First-principles data

the gas-phase reaction ZrF4(NH3) → ZrF4 + NH3 was studied in ωB97M(2)//PBE0-D3(BJ) (remark: not checked against measurements), where its BDE at 298 K equals 93.8 kJ/mol.
Within CCSD(T)//PBE0-D3(BJ), the gas-phase reaction ZrCp(OMe)3 → ZrCp(OMe)2 + OMe (remark: not checked against measurements) is found to have a BDE at 298 K of 447.9 kJ/mol.
Within CCSD(T)//PBE0-D3(BJ), the gas-phase reaction Pd(tfac)2 → Pd(tfac) + tfac (tfac: trifluoroacetylacetonato) (remark: not checked against measurements) is found to have a BDE at 298 K of 353.6 kJ/mol.
the gas-phase reaction LaEt3 → LaEt2 + Et was studied in r2SCAN-D4//PBE0-D3(BJ) (remark: not checked against measurements), where its BDE at 298 K equals 241.6 kJ/mol.
the gas-phase reaction HfI(NMe2)3 → HfI(NMe2)2 + NMe2 was studied in ωB97M(2)//PBE0-D3(BJ) (remark: not checked against measurements), where its BDE at 298 K equals 418.4 kJ/mol.
Within ωB97M(2)//PBE0-D3(BJ), the gas-phase reaction Ga(mmp) → Ga + mmp (mmp: 1-methoxy-2-methyl-2-propoxo) (remark: not checked against measurements) is found to have a BDE at 298 K of 432.2 kJ/mol.
Within ωB97M(2)//PBE0-D3(BJ), the gas-phase reaction Ni(dmae)2 → Ni(dmae) + dmae (dmae: 2-dimethylaminoethoxo) (remark: not checked against measurements; a ground state's spin is unsure) is found to have a BDE at 298 K of 469.2 kJ/mol.
the gas-phase reaction TaCl4(NSi2H6) → TaCl4 + NSi2H6 (NSi2H6: disilylamido) was studied in r2SCAN-D4//PBE0-D3(BJ) (remark: not checked against measurements), where its BDE at 298 K equals 356.3 kJ/mol.
the gas-phase reaction Te(CF3)Cl → TeCl + CF3 was studied in ωB97M-V//PBE0-D3(BJ) (remark: spin-orbit coupling is treated only roughly), where its BDE at 298 K equals 201.7 kJ/mol, its Gibbs free energy of reaction at 298 K and 1 bar equals 155 kJ/mol, its Gibbs free energy of reaction at 500 K and 1 bar equals 122 kJ/mol and its Gibbs free energy of reaction at 700 K and 1 bar equals 90 kJ/mol.
the gas-phase reaction Ti(NMe2)2(OH)2 → Ti(NMe2)(OH)2 + NMe2 was studied in ωB97M(2)//PBE0-D3(BJ) (remark: not checked against measurements), where its BDE at 298 K equals 306.7 kJ/mol.
Within r2SCAN-D4//PBE0-D3(BJ), the gas-phase reaction CuCl(PMe3) → CuCl + PMe3 (remark: this method missed its lab check) is found to have a BDE at 298 K of 250.0 kJ/mol.
Within r2SCAN-D4//PBE0-D3(BJ), the gas-phase reaction GaBr3(NH2Me) → GaBr3 + MeNH2 (remark: this method missed its lab check) is found to have a BDE at 298 K of 138.8 kJ/mol.
Within PBE0-D3(BJ), the gas-phase reaction VI2 → VI + I is found to have a BDE at 298 K of 312.3 kJ/mol and a reaction entropy at 298 K and 1 bar of 127 J/(mol K).
Within r2SCAN-D4//PBE0-D3(BJ), the gas-phase reaction HfCl3(OEt) → HfCl3 + OEt (remark: not checked against measurements) is found to have a BDE at 298 K of 492.8 kJ/mol.
Within r2SCAN-D4//PBE0-D3(BJ), the gas-phase reaction Zr(NMe2)4(SMe2) → Zr(NMe2)4 + Me2S (remark: not checked against measurements) is found to have a BDE at 298 K of 36.1 kJ/mol.
the gas-phase reaction Cu(iPr-fmd)2 → Cu(iPr-fmd) + iPr-fmd (iPr-fmd: N,N'-diisopropylformamidinato) was studied in PBE0-D3(BJ) (remark: not checked against measurements), where its BDE at 298 K equals 271.2 kJ/mol and its reaction entropy at 298 K and 1 bar equals 218 J/(mol K).
Within CCSD(T)//PBE0-D3(BJ), the gas-phase reaction SnCp2 → SnCp + Cp (remark: not checked against measurements) is found to have a BDE at 298 K of 277.7 kJ/mol.
the gas-phase reaction AgCl(PMe3) → AgCl + PMe3 was studied in r2SCAN-D4//PBE0-D3(BJ) (remark: not checked against measurements), where its BDE at 298 K equals 198.0 kJ/mol.
the gas-phase reaction CH2I2 → CH2I + I was studied in CCSD(T)//PBE0-D3(BJ), where its BDE at 298 K equals 211.3 kJ/mol.
the gas-phase reaction ZnMe(hmds) → ZnMe + hmds (hmds: bis(trimethylsilyl)amido) was studied in r2SCAN-D4//PBE0-D3(BJ) (remark: not checked against measurements), where its BDE at 298 K equals 374.6 kJ/mol.
the gas-phase reaction SnMe3(NHEt) → SnMe3 + NHEt was studied in ωB97M(2)//PBE0-D3(BJ) (remark: not checked against measurements), where its BDE at 298 K equals 298.8 kJ/mol.
the gas-phase reaction TiFCl3 → TiFCl2 + Cl was studied in ωB97M-V//PBE0-D3(BJ), where its BDE at 298 K equals 357.7 kJ/mol, its Gibbs free energy of reaction at 298 K and 1 bar equals 314 kJ/mol, its Gibbs free energy of reaction at 500 K and 1 bar equals 285 kJ/mol and its Gibbs free energy of reaction at 700 K and 1 bar equals 256 kJ/mol.
the gas-phase reaction AsMe2(tBu) → AsMe2 + tBu was studied in CCSD(T)//PBE0-D3(BJ), where its BDE at 298 K equals 249.7 kJ/mol.
Within r2SCAN-D4//PBE0-D3(BJ), the gas-phase reaction SiCl3(NMe2) → SiCl3 + NMe2 (remark: not checked against measurements) is found to have a BDE at 298 K of 367.9 kJ/mol.
the gas-phase reaction GeH2Me2 → GeH2Me + Me was studied in PBE0-D3(BJ), where its BDE at 298 K equals 322.7 kJ/mol and its reaction entropy at 298 K and 1 bar equals 164 J/(mol K).
the gas-phase reaction TaCl4(NiPr2) → TaCl4 + NiPr2 was studied in ωB97M(2)//PBE0-D3(BJ) (remark: not checked against measurements), where its BDE at 298 K equals 321.9 kJ/mol.
Within ωB97M(2)//PBE0-D3(BJ), the gas-phase reaction Y(iBu)Cl2 → YCl2 + iBu (remark: not checked against measurements) is found to have a BDE at 298 K of 280.0 kJ/mol.
the gas-phase reaction RhCp(chd) → Rh(chd) + Cp (chd: 1,3-cyclohexadiene) was studied in ωB97M-V//PBE0-D3(BJ) (remark: not checked against measurements; unsure, as CCSD(T) disagrees; a structure keeps a stray imaginary mode), where its BDE at 298 K equals 435.7 kJ/mol, its Gibbs free energy of reaction at 298 K and 1 bar equals 371 kJ/mol, its Gibbs free energy of reaction at 500 K and 1 bar equals 327 kJ/mol and its Gibbs free energy of reaction at 700 K and 1 bar equals 284 kJ/mol.
Within PBE0-D3(BJ), the gas-phase reaction Si(CF3)Cl3 → SiCl3 + CF3 is found to have a BDE at 298 K of 326.9 kJ/mol and a reaction entropy at 298 K and 1 bar of 188 J/(mol K).
Within ωB97M-V//PBE0-D3(BJ), the gas-phase reaction AsH2(OtBu) → AsH2 + OtBu (remark: not checked against measurements) is found to have a BDE at 298 K of 270.4 kJ/mol, a Gibbs free energy of reaction at 298 K and 1 bar of 221 kJ/mol, a Gibbs free energy of reaction at 500 K and 1 bar of 186 kJ/mol and a Gibbs free energy of reaction at 700 K and 1 bar of 152 kJ/mol.
the gas-phase reaction Li(OEt) → Li + OEt was studied in PBE0-D3(BJ) (remark: not checked against measurements), where its BDE at 298 K equals 345.6 kJ/mol and its reaction entropy at 298 K and 1 bar equals 125 J/(mol K).
Within ωB97M-V//PBE0-D3(BJ), the gas-phase reaction TiI(OMe)3 → TiI(OMe)2 + OMe (remark: not checked against measurements; unsure, as CCSD(T) disagrees) is found to have a BDE at 298 K of 369.3 kJ/mol, a Gibbs free energy of reaction at 298 K and 1 bar of 316 kJ/mol, a Gibbs free energy of reaction at 500 K and 1 bar of 278 kJ/mol and a Gibbs free energy of reaction at 700 K and 1 bar of 240 kJ/mol.